First-principles data

Formula & Symmetry & System & Theory & Total magnetic moment per atom [μB per atom] \\
\hline
Co$_4$PtPd$_2$Ni$_3$ & P4mm & at 10 GPa & r2SCAN meta-GGA & 1.1 \\